First-principles data

compound, symmetry, functional, density of states within about 0.2 eV of the Fermi level [states/eV per atom]
Hf-Ti-Zn compound HfTiZn, No. 129, optB88-vdW, 1.207